{"formula": "Zr32N43", "sg": "C2/m", "xc": "r2SCAN meta-GGA", "formation energy [eV per atom]": -1.76}
{"formula": "In2Mo3O12", "sg": "Pbcn", "xc": "r2SCAN meta-GGA", "formation energy [eV per atom]": -2.04}
{"formula": "Ga3Al8IrO18", "sg": "P21/m", "xc": "HSE06 hybrid DFT", "formation energy [eV per atom]": -2.62}
{"formula": "BaCu3Ni4(P2O7)4", "sg": "P2", "xc": "r²SCAN+U", "formation energy [eV per atom]": -2.12}
{"formula": "TlVO3", "sg": "P-1", "xc": "r2SCAN meta-GGA", "formation energy [eV per atom]": -2.10}
{"formula": "Mg29Hf6BiN4", "sg": "P2/m", "xc": "r2SCAN meta-GGA", "formation energy [eV per atom]": -0.39}
{"formula": "NaMg15Hf15CrB64", "sg": "P6/mmm", "xc": "r2SCAN meta-GGA", "formation energy [eV per atom]": -0.56}
{"formula": "Ba2InSb2F", "sg": "P42/mcm", "xc": "r²SCAN+rVV10", "formation energy [eV per atom]": -1.75}